We ran PBEsol+DMFT on a neutral Vac_Ir center in IrRh₂Ni₅ (I4/mmm) (32-atom cell) and found that its largest persistent d-electron local moment in the paramagnet is 0.362 μB and its largest instantaneous d-electron local moment is 1.251 μB. When FePd₃Ni₄ (I4/mmm) is calculated with PBEsol+DMFT, the largest persistent d-electron local moment in the paramagnet is 2.813 μB and the largest instantaneous d-electron local moment is 2.952 μB. When the (010) surface of BaVSn2F8 (P-1) (5.5 Å film) is calculated with PBEsol+DMFT, the largest persistent d-electron local moment in the paramagnet is 2.926 μB and the largest instantaneous d-electron local moment is 2.979 μB. We ran PBEsol+DMFT on a (1 0 0)-oriented surface of MgTi₂Pt₂ (P4/mbm) (3.8 Å film) and found that its largest persistent d-electron local moment in the paramagnet is 0.450 μB, its largest instantaneous d-electron local moment is 1.639 μB and its effective mass enhancement is 1.298. When L21 HfPd₂Al is calculated with PBEsol+DMFT, the largest persistent d-electron local moment in the paramagnet is 0.000 μB, the largest instantaneous d-electron local moment is 0.782 μB and the effective mass enhancement is 1.015. We ran PBEsol+DMFT on a Cr_Co center in B2 CoAl (Pm3̄m) (1 in 16) and found that its largest persistent d-electron local moment in the paramagnet is 2.833 μB and its largest instantaneous d-electron local moment is 3.172 μB. We ran PBEsol+DMFT on a (100)-oriented film of ZrMnPt₂ (about 8 Å thick, with Ti for the outermost Mn) and found that its largest persistent d-electron local moment in the paramagnet is 3.247 μB and its largest instantaneous d-electron local moment is 3.461 μB. We ran PBEsol+DMFT on MnAu₂Al (P6₃/mmc) and found that its largest persistent d-electron local moment in the paramagnet is 3.909 μB and its largest instantaneous d-electron local moment is 3.989 μB. When Cu substituting for Co (site 8 of 8) in Ir3Rh5Co8 (P3m1) (12.5% Cu) is calculated with PBEsol+DMFT, the largest persistent d-electron local moment in the paramagnet is 1.061 μB and the largest instantaneous d-electron local moment is 1.736 μB. We ran PBEsol+DMFT on a neutral Vac_Ru center in La₂RuSi (R3m) (28-atom cell) and found that its largest persistent d-electron local moment in the paramagnet is 0.058 μB and its largest instantaneous d-electron local moment is 1.467 μB. When a neutral Vac_Ca center in BaCaCuBiO₅ (P4mm) (36-atom cell) is calculated with PBEsol+DMFT (remark: doubtful: the cells may be in different spin or electronic states, so their differences needn't come from the stated change), the largest persistent d-electron local moment in the paramagnet is 0.526 μB and the largest instantaneous d-electron local moment is 0.893 μB. We ran PBEsol+DMFT on a Rh_Nb center in ferroelectric LiNbO₃ (1 in 8) and found that its largest persistent d-electron local moment in the paramagnet is 1.352 μB and its largest instantaneous d-electron local moment is 1.850 μB. When Ge substituting for Al in Hf2Cr3Al (R-3m) (1 in 4) is calculated with PBEsol+DMFT, the largest persistent d-electron local moment in the paramagnet is 0.299 μB and the largest instantaneous d-electron local moment is 2.014 μB. We ran PBEsol+DMFT on a (101̄0)-oriented surface of MgFe₂ (P6₃/mmc) (8.3 Å film) and found that its largest persistent d-electron local moment in the paramagnet is 2.453 μB and its largest instantaneous d-electron local moment is 2.651 μB. When a Fe_W center in tetragonal WO₃ (P4/nmm) (12.5% Fe) is calculated with PBEsol+DMFT, the largest persistent d-electron local moment in the paramagnet is 2.462 μB and the largest instantaneous d-electron local moment is 2.794 μB. We ran PBEsol+DMFT on Fe₆IrGa (R3̄m) and found that its largest persistent d-electron local moment in the paramagnet is 2.092 μB and its largest instantaneous d-electron local moment is 2.500 μB.